First-principles data

When K2CdSnS4 (No. 121) is calculated with HSE06 hybrid DFT, the lattice constant a is 7.871 Å, the lattice constant c is 6.780 Å, the density is 3.460 g/cm³, the mean distance to the nearest neighbour is 2.661 Å and the shortest distance between two atoms is 2.409 Å. Experimentally, K2CdSnS4 (monoclinic) has a density of 3.209 g/cm³ (calculated from lattice parameters, X-ray). We ran r2SCAN meta-GGA on In substituting for Zn in Cu2ZnSnS4 (Pmn21) (1 in 4) and found that its lattice constant a is 7.712 Å, its lattice constant b is 6.652 Å, its lattice constant c is 6.343 Å, its mean distance from the doped site to its 4 nearest neighbours is 2.492 Å and its change in volume per atom is 2.584 %.